First-principles data

Crystal, Symmetry, Case, Theory, Result
OsZn4, P-3m1, -, DFT (PBEsol), mass per unit volume 10.85 g/cm3; density of states at the Fermi energy 0.50 per eV per atom
AcRhGe, Pnma, -, r2SCAN meta-GGA, mass per unit volume 10.06 g/cm3; energy above the convex hull of competing phases 145 meV/atom; E_coh 5.09 eV atom⁻¹; density of states at the Fermi energy 0.42 per eV per atom
Re2Al2Si, "I4mm, tetragonal", ISPIN = 1, r2SCAN meta-GGA, mass per unit volume 11.00 g/cm3; E_coh 5.66 eV atom⁻¹; density of states at the Fermi energy 0.874 per eV per atom
Ba3Sc2O5S, "P4/mmm, tetragonal", -, DFT (PBEsol), mass per unit volume 5.34 g/cm3
CsPaO3, "R-3, rhombohedral", -, r2SCAN+rVV10, mass per unit volume 6.40 g/cm3; E_coh 6.53 eV atom⁻¹
Pt4TlAs4P2, Cc, -, r2SCAN meta-GGA, mass per unit volume 10.88 g/cm3; energy above the convex hull of competing phases 25 meV/atom; E_coh 4.46 eV atom⁻¹; density of states at the Fermi energy 0.29 per eV per atom
Tl2CuInCl6, "R3, rhombohedral", -, r2SCAN+rVV10, mass per unit volume 5.20 g/cm3; E_coh 3.14 eV atom⁻¹
SbO(AsO4), "Pnma, orthorhombic", -, r2SCAN+rVV10, mass per unit volume 5.07 g/cm3; energy above the convex hull of competing phases 19 meV/atom; E_coh 4.29 eV atom⁻¹
W5Al2C4, "R3m, rhombohedral", -, r2SCAN meta-GGA, mass per unit volume 12.86 g/cm3; energy above the convex hull of competing phases 96 meV/atom; E_coh 7.13 eV atom⁻¹; density of states at the Fermi energy 0.26 per eV per atom
Fe2CoNi, "P4/mmm, tetragonal", -, r2SCAN meta-GGA, mass per unit volume 8.31 g/cm3; energy above the convex hull of competing phases 75 meV/atom; E_coh 4.77 eV atom⁻¹; density of states at the Fermi energy 1.07 per eV per atom
Mo3GaB3, "Cmcm, orthorhombic", -, r2SCAN+rVV10, mass per unit volume 8.57 g/cm3; energy above the convex hull of competing phases 21 meV/atom; E_coh 6.15 eV atom⁻¹; density of states at the Fermi energy 0.33 per eV per atom
LaRuGe, "P4/nmm, tetragonal", -, r2SCAN meta-GGA, mass per unit volume 7.79 g/cm3; energy above the convex hull of competing phases -23 meV/atom; E_coh 5.45 eV atom⁻¹; density of states at the Fermi energy 0.81 per eV per atom